CaYPdAu in F-43m | r²SCAN | nearest neighbours (Ca–Au): 3.06 Å | nearest neighbours (Ca–Pd): 3.06 Å | nearest neighbours (Y–Pd): 3.06 Å
ZrTi3C2Se2 in P3m1 | r²SCAN | nearest neighbours (Ti–C): 2.19 Å | nearest neighbours (Zr–C): 2.30 Å | nearest neighbours (Ti–Se): 2.63 Å
Nb2CuZn in P4/mmm, #123 | r²SCAN | nearest neighbours (Nb–Cu): 2.78 Å | nearest neighbours (Nb–Zn): 2.78 Å
V2MoNi in P4/mmm, #123 | r²SCAN | nearest neighbours (V–Mo): 2.58 Å | nearest neighbours (V–Ni): 2.58 Å
Li2Sr3Mg2Bi4 in P-3m1 | r²SCAN+rVV10 | nearest neighbours (Li–Bi): 2.79 Å | nearest neighbours (Mg–Bi): 2.95 Å | nearest neighbours (Sr–Bi): 3.42 Å | nearest neighbours (Li–Sr): 3.51 Å
C2H14N6O6P2Zn in Fdd2 | r²SCAN+rVV10 | nearest neighbours (N–H): 1.01 Å | nearest neighbours (C–N): 1.33 Å | nearest neighbours (P–H): 1.41 Å | nearest neighbours (P–O): 1.51 Å | nearest neighbours (Zn–O): 1.93 Å
LiHI3 in P-1, #2 | r²SCAN+rVV10 | nearest neighbours (H–I): 1.67 Å | nearest neighbours (Li–I): 2.79 Å
CaZrPt2 in P4/mmm, #123 | r²SCAN | nearest neighbours (Zr–Pt): 2.81 Å | nearest neighbours (Ca–Pt): 3.18 Å
CsTl2HCl4 in Fmm2 | r²SCAN+rVV10 | nearest neighbours (H–Cl): 1.56 Å | nearest neighbours (Tl–Cl): 3.11 Å | nearest neighbours (Cs–Cl): 3.40 Å
SrZnIn in Pnma, #62 | r²SCAN | nearest neighbours (Zn–In): 2.80 Å | nearest neighbours (Sr–Zn): 3.33 Å
Cu13CrGe3S16 in P-43n, #218 | r²SCAN | nearest neighbours (Cr–S): 2.19 Å | nearest neighbours (Ge–S): 2.25 Å | nearest neighbours (Cu–S): 2.26 Å
Sr3Pd2Au2Si4 in Immm, #71 | r²SCAN | nearest neighbours (Si–Si): 2.36 Å | nearest neighbours (Pd–Si): 2.47 Å | nearest neighbours (Au–Si): 2.52 Å | nearest neighbours (Sr–Pd): 3.28 Å | nearest neighbours (Sr–Au): 3.30 Å
LiPaSnS4 in Imma | r²SCAN+rVV10 | nearest neighbours (Li–S): 2.54 Å | nearest neighbours (Pa–S): 2.58 Å | nearest neighbours (Sn–S): 2.83 Å
Ag8Au4Ge in Pm, #6 | r²SCAN | nearest neighbours (Ag–Ge): 2.66 Å | nearest neighbours (Au–Ge): 2.68 Å | nearest neighbours (Ag–Ag): 2.76 Å | nearest neighbours (Ag–Au): 2.86 Å | nearest neighbours (Au–Au): 2.86 Å
CaYZn in I4mm, #107 | r²SCAN | nearest neighbours (Y–Zn): 3.02 Å | nearest neighbours (Ca–Zn): 3.19 Å
Na2HPO3 in P21/c, #14 | r²SCAN | nearest neighbours (H–P): 1.41 Å | nearest neighbours (P–O): 1.52 Å | nearest neighbours (Na–O): 2.32 Å
Zr4NiCu in P4/mcc, #124 | r²SCAN | nearest neighbours (Cu–Cu): 2.59 Å | nearest neighbours (Ni–Ni): 2.59 Å | nearest neighbours (Zr–Ni): 2.75 Å
CsK2UF6 in R3, #146 | r²SCAN+U | nearest neighbours (U–F): 2.33 Å | nearest neighbours (K–F): 2.57 Å | nearest neighbours (Cs–F): 2.93 Å
DyCu3S3 in R-3, #148 | r²SCAN | nearest neighbours (Cu–S): 2.31 Å | nearest neighbours (Dy–S): 2.74 Å
HfZrZn2 in Fm-3m, #225 | r²SCAN | nearest neighbours (Hf–Zn): 2.86 Å | nearest neighbours (Zr–Zn): 2.86 Å
TiSbPoO6 in P312 | r²SCAN | nearest neighbours (Ti–O): 2.00 Å | nearest neighbours (Sb–O): 2.04 Å | nearest neighbours (Po–O): 2.29 Å
Rb3Np2ZrS6 in C2/m, #12 | r²SCAN+rVV10 | nearest neighbours (Zr–S): 2.64 Å | nearest neighbours (Np–S): 2.80 Å | nearest neighbours (Rb–S): 3.24 Å
Ca2PdSi3 in P6/mmm | r²SCAN | nearest neighbours (Si–Si): 2.35 Å | nearest neighbours (Pd–Si): 2.40 Å | nearest neighbours (Ca–Si): 3.16 Å | nearest neighbours (Ca–Pd): 3.18 Å
Fe3Ni12Pd in P4/mmm | r²SCAN | nearest neighbours (Fe–Ni): 2.45 Å | nearest neighbours (Ni–Ni): 2.47 Å | nearest neighbours (Ni–Pd): 2.51 Å